Calculated properties

h-boron nitride (P63/mmc, No. 194), N antisite on the B site paired with an O substitutional on N, at the measured lattice, charge +1, atom: B with 1 O at 1.38 Å and 2 N at 1.43 to 1.46 Å, 1.4 Å from the defect by HSE06 ΔSCF on r²SCAN geometries (remark: such values missed their lab check, which had only other elements) => EB(B 1s) − EB(B 1s, perfect crystal) 1.66 eV
regular As-As bond near the Al2O3/As-terminated In0.5Ga0.5As(001) interface, 1.2 Å into the In0.5Ga0.5As from interface 2, the lower As-terminated (001) face of In0.5Ga0.5As against Al2O3, total charge 0, reaction: among the atoms of As-As + HF, a step that breaks As-H, As-As and Al-F and forms As-As, As-H, Al-O, Al-F, O-Al and Al-F by DFT-r2SCAN (remark: one path at one site in one model; a more direct path may be much lower; not checked against measurements) => forward barrier height 1.21 eV, reverse reaction barrier 2.15 eV
step *Rh(acac)3 + *O → *Rh(CH3C(O)CHC(CH2)O)(acac)2 + *OH on the (100) facet of rhodium, acac: acetylacetonate by optB88-vdW//rev-vdW-DF2 (remark: the same calculation in rev-vdW-DF2 missed its lab check) => activation energy relative to the separately adsorbed reactants 0.91 eV
O adatom on Mo(321) precovered with 7.8 O atoms per nm², periodic surface cell of 1.67 square nanometres by r²SCAN+rVV10//rev-vdW-DF2 (remark: the same calculation in rev-vdW-DF2 missed its lab check on clean surfaces; the layer rearranges into a higher form than its reference, and a lower one may exist) => E_f (vs. H2O(g), H2(g)) -1.53 eV
GaAs (F-43m) with F on 6.25% of the As sites (1.4×10²¹ cm⁻³), periodic array of neutral dopants, at the undoped r2SCAN lattice, site symmetry mm2, no spin-orbit coupling by DFT-r2SCAN (remark: not checked against measurements; the host is distorted throughout the cell) => L-valley offset from the conduction band edge in the undoped material 0.411 eV, change from undoped to doped in the band-edge-referenced energy of the L conduction valley -0.215 eV
hydroxylated bixbyite In2O3(111) with 3.4 bridging OH/nm², reaction O-H* + Si2Cl6 → O-Si(SiCl3)Cl2* + HCl (first ligand exchange; SiCl3 = trichlorosilyl), 1.78 nm² simulation cell by r²SCAN+rVV10 (remark: not checked against measurements; a more strongly bound state lies off this path) => precursor-state adsorption energy before reaction (negative = bound) -1.60 eV
monoclinic hafnium oxide (P21/c, No. 14), Nb substitutional on Hf paired with a Si substitutional on Hf, overall spin moment 1 μB when the defect charge is 0, 2 μB when it is -1, metastable arrangement when it is -1 by HISS (remark: such values missed their lab check) => Franck–Condon energy EFC in final charge state 0, from the ground-state geometry of initial charge state -1 1.00 eV, Huang–Rhys factor in charge state 0, starting from the geometry of charge state -1 17, effective phonon energy ħΩ in charge state 0, along the 0/-1 configuration coordinate 54 meV, Franck–Condon energy EFC in final charge state -1, from the ground-state geometry of initial charge state 0 0.98 eV, Huang–Rhys factor in charge state -1, starting from the geometry of charge state 0 17, effective phonon energy ħΩ in charge state -1, along the 0/-1 configuration coordinate 52 meV
the gas-phase dissociative electron attachment e⁻ + MoO2Cl2(AsH3) → MoO2Cl2⁻ + AsH3 by CCSD(T)//ωB97X-D3(BJ) (remark: not checked against measurements; some of this molecule's thresholds have a large triples correction) => Eth (thermochemical, 0 K) -2.49 eV
ruthenium (P63/mmc, No. 194), C-F pair (interstitial C and F off-centre on a vacant Ru site), pair at 3.54 Å in a cell of 96 lattice sites, no bridging host atoms, 6 Ru in the first shell of C, 3 in that of F by DFT-r2SCAN => change in total relaxation volume on association of the two defects -0.3 Å3, maximum host-atom displacement 0.14 Å, Bader charge on C -0.86 e, nearest C–Ru separation 1.98 Å, Bader charge on F -0.68 e, nearest F–Ru separation 2.16 Å
HfO2/Ge(001) interface, O atom (bonded to 1 Ge at 1.73 Å and 1 Hf at 2.00 Å with an angle of 171°; 3.7 Å from the defect's centre; 0.8 Å into the amorphous HfO2 from the interface) at a Ge dangling bond (backed by three Ge) (charge -1; 0.2 Å into the Ge from the interface) in a stack by HSE06 ΔSCF (remark: atoms' shifts narrowly missed their lab check; one small model of the interface) => O 1s core-level shift relative to the same atom in the defect-free structure -0.34 eV
tungsten trioxide (P21/c, No. 14), Ce substitutional on W by DFT-HSE06 (remark: less sure for a partly filled d or f shell; the host's gap is unsure; not checked against measurements) => (2+/0) level relative to the valence band maximum 1.15 eV, (2+/0) level's depth below the conduction band minimum 2.01 eV, (0/2-) level relative to the valence band maximum 1.48 eV, (0/2-) level's depth below the conduction band minimum 1.69 eV
underdense amorphous InGaZnO4 of density 5.53 g/cm³, O atom (bonded to 1 Ga and 2 Zn; 3.45 Å from the defect) at an O vacancy (charge +2; the missing O was bonded to 1 In, 1 Ga and 2 Zn; nearest metals Zn at 1.5 Å, Ga at 2.3 Å, In at 2.4 Å, Ga at 3.2 Å and Zn at 3.3 Å) by DFT-r2SCAN (remark: not checked against measurements; a learned potential made the glass; without the cell's charged background, about 0.2 eV higher per unit of positive charge; with the core hole its sign may differ) => O 1s BE shift (initial state only) vs. mean O BE of the defect-free film -0.27 eV, initial-state contribution to the O 1s binding energy shift, referenced to the same atom with no defect present 0.29 eV